First-principles data

Within PBEsol, Pca2₁ HfO₂ with La on 3.12% and Nb on 3.12% of the cation sites (stress-free, single Hf₃₀LaNbO₆₄ special quasirandom structure, collective polarization reversal through the Pbcm intermediate with oxygen crossing the cation planes) (remark: not checked against measurements) is found to have a ferroelectric switching barrier of 158.9 meV per formula unit, a total energy change on polarization reversal with the dopant configuration frozen of 0.6 meV per formula unit and a half of the polarisation reversal 2P_s along the c-axis of 67.9 μC cm⁻².
Within rev-vdW-DF2//r2SCAN+rVV10, the removal of one surface atom as Al(g) on Al(110) + 1.1 I/nm² (adsorbed on the bare surface) (periodic surface cell, 0.90 nm² in area) (remark: not checked against measurements; an upper bound) is found to have a ΔE_rem (minimum over sites found, any ligands supplied by the surface) of 3.43 eV.
the reaction SiHF3* → SiHF2* + F* on Si-terminated NbSi2(10-12) was studied in r2SCAN+rVV10//rev-vdW-DF2 (remark: the same calculation in rev-vdW-DF2 missed its lab check), where its activation energy (Ea) relative to the adsorbed reactant state equals 0.30 eV and its transition-state energy referenced to the vapour-phase reactant equals 0.04 eV.
Within HSE06, O vacancy with added N near the amorphous Al₂O₃/amorphous InGaZnO₄ interface (a-InGaZnO₄ side of interface 1, d = 1.5 Å) (remark: one site in one model; this method missed its lab check) is found to have a Fermi-contact term A_iso for N-14, atom of highest spin density, q = 0 of 29.0 MHz.
Within RPBE at r2SCAN's lattice, a nitrogen interstitial in monoclinic gallium oxide (q = 0, 3-coordinate O site, point group C1) is found to have a length of the defect's N-O bond of 1.333 Å.
LuCu4Al8 (I4/mmm) (r2SCAN structure) was studied in r2SCAN + Boltzmann transport with a constant mean free path (remark: this method missed its lab check; a component's sign depends on the scattering that is assumed; the bands' parts of the mean Hall coefficient nearly cancel, so unequal scattering could change even its sign), where its ordinary RH at 295 K (H ∥ a, low-field limit, negative if electron-like) equals 1.79 ×10⁻¹⁰ m³/C, its initial slope dρ_H/dB of the ordinary Hall resistivity at 295 K for B ∥ c (negative if electron-like) equals -0.828 ×10⁻¹⁰ m³/C and its ordinary ⟨RH⟩ (295 K, B → 0, orientation average) equals 0.918 ×10⁻¹⁰ m³/C.
Within r2SCAN + Landauer transport, the MnP-type NiSi(010) / about 10 Å of melt-quenched TiN / MnP-type NiSi(010) junction (mean of 3 small samples, listed from the bottom up, close-packed rows parallel) (remark: this method missed its lab check on sharp joins of pure metals; a learned potential made the glass) is found to have a RA product of 6.21 fΩ m².
Within RPBE//rev-vdW-DF2, the loss of one H atom from adsorbed AlHF₂ to the Al/Rh-terminated RhAl(110) surface, leaving AlF₂* and H* (remark: this method puts whole depositions too far uphill) is found to have an energy change of the surface reaction, each species adsorbed on its own of 0.00 eV.
The band of the rock of SnH3 bonded to Ge (2 modes per cell) at the reacting site after the step SnH4(g) → SnH3* + H* (at the two atoms of one dimer (bare Ge and bare Ge)) on otherwise H-passivated Si(001)-(2×1) surface (computational cell 2.4 nm² in area) was studied in PBEsol (remark: the product may have lower forms), where its harmonic freq. (intensity-weighted avg.) equals 361 1/cm.
Within PW6B95-D3(BJ)//ωB97X-D3(BJ), the vapor-phase conversion of GeH₄ and Zn(C₂H₅)₂ into GeH₃CH₂CH₃ and ZnH(C₂H₅) by exchange of ligands (remark: not checked against measurements) is found to have a ΔH‡(298 K) relative to separated reactants on the singlet surface of 144.4 kJ/mol.
dissociative electron ionisation of an isolated MoF₃(NH₂) molecule into MoF₃⁺, neutral NH₂ and 2 outgoing electrons was studied in r2SCAN-D4//ωB97X-D3(BJ) (remark: not checked against measurements), where its thermochemical reaction threshold ΔE(0 K) equals 12.25 eV.
gaseous CuCp(PF3) (name: (cyclopentadienyl)(trifluorophosphine)copper) was studied in ωB97M-V without VV10//ωB97X-D3(BJ) (remark: not checked against measurements), where its mean static electronic polarisability equals 15.4 Å³.